hexagonal La2O3 (P-3m1), Ge(La)–H(i) pair, charge +2, C1 symmetry, local vibrational mode: the 3rd highest of 3 found about its light atoms, a bend or wag of H across its bond to O by PBEsol at r²SCAN's lattice → harmonic wavenumber 889 cm-1
adsorbate-free Mo(110), band of the W-F stretch of F bonded to W (one mode per cell) at the reacting site after the step WF4* → WF3* + F* (earlier: WF6 dissociates at its bond to F, then the fragment gives F to the face), 1.1 nm² supercell by r²SCAN+rVV10 (remark: such values missed their lab check in r2SCAN+rVV10; the product may have lower forms) → harmonic wavenumber 622 cm-1
hydroxylated monoclinic HfO2(-111), with 2.3 terminal OH and 2.3 bridging OH per nm², band of the bend of OH bonded to two Hf (mixed with the Hf-O stretch of OH bonded to two Hf; the 4th highest in wavenumber of 4 such; one mode per cell) at the reacting site after the step O-HfCl3* + H2O → O-HfCl2(OH)* + HCl (earlier: HfCl4 binds at O-H and loses Cl as HCl), 1.3 nm² cell by DFT-PBEsol (remark: such values missed their lab check in r2SCAN+rVV10; the product may have lower forms) → harmonic wavenumber 464 cm-1
bare Rh(111), band of the C-H stretch of CH3 bonded to two Rh (the higher in wavenumber of 2 such; one mode per cell) at the reacting site after the step AlMe3 → AlMe2* + Me*, 1.0 nm² cell by r²SCAN+rVV10 (remark: such values missed their lab check in r2SCAN+rVV10; the product may have lower forms) → harmonic wavenumber 2984 cm-1, anharmonic wavenumber (Morse estimate) 2847 cm-1, harmonic wavenumber with D in place of H 2161 cm-1
bixbyite In2O3, Ti(In)–O(i) pair, charge +1, C1 symmetry, local vibrational mode: the only one, mainly a stretch of O-O by HSE06 at r²SCAN's lattice (remark: its lab check passed, but had no case like this) → harmonic wavenumber 1010 cm-1
Si(100)-(2×1):H,NH2 (one of each per dimer, NH2 at the same end of every dimer in a row), band of the N-C stretch of CH3 bonded to N (mixed with the C-C stretch of CH3 bonded to C; N-C stretch of CH2 bonded to C and N; 2 modes per cell) at the reacting site after the step N-H* + Hf(NEtMe)4 → N-Hf(NEtMe)3* + HNEtMe, 1.2 nm² supercell by rev-vdW-DF2 (remark: the product may have lower forms) → harmonic wavenumber (intensity-weighted mean) 974 cm-1
amorphous SiO2 with 4.1 OH per nm², gain peak (mostly the O-H stretch of hydrogen-bonded OH bonded to Si; the higher in wavenumber of 2 such) in the infrared difference spectrum (after less before, reacting groups only, field normal to the surface, 20 cm-1 line width) of the step O-H* + O-Hf(C5H5)(NMe2)2* → (O)2Hf(C5H5)(NMe2)* + HNMe2 (earlier: HfCp(NMe2)3 binds at O-H and loses NMe2 as HNMe2), 1.5 nm² cell by r²SCAN+rVV10 (remark: such values missed their lab check in r2SCAN+rVV10; one small patch, and a learned potential made the glass; the product may have lower forms) → harmonic wavenumber 3347 cm-1
adsorbate-free Ru(0001), band of the antisymmetric Mo-O stretch of O bonded to Mo and Ru (one mode per cell) at the reacting site before the step MoO2Cl* → MoO2* + Cl* (earlier: MoO2Cl2 dissociates at its bond to Cl), 1.0 nm² supercell by DFT-PBEsol (remark: such values missed their lab check in r2SCAN+rVV10) → harmonic wavenumber 745 cm-1